DFT results

Al$_3$Zr$_2$ in Fdd2; HSE06; computed E$_{gap}$ 0.00 eV
InAgTi, (11-20) film, about 9 Å thick, with Mg for the outermost Ag; r²SCAN; computed E$_{gap}$ 0.00 eV
(0001) HgNa$_2$K$_2$As$_2$ surface in R$\bar{3}$m, 9.4 Å film; HSE06; computed E$_{gap}$ 1.24 eV
Ti2PtSiGe in Pmc21; rev-vdW-DF2; computed E$_{gap}$ 0.00 eV
D019 Fe3Ge in P63/mmc; HSE06; computed E$_{gap}$ 0.00 eV
L12 Ag$_3$Au in Pm$\bar{3}$m; HISS; computed E$_{gap}$ 0.00 eV
AuHS in Aem2, sheet, 1 layer; HSE12; computed E$_{gap}$ 3.15 eV
SnTiSrBaO$_6$ in F$\bar{4}$3m; PBEsol0; computed E$_{gap}$ 5.38 eV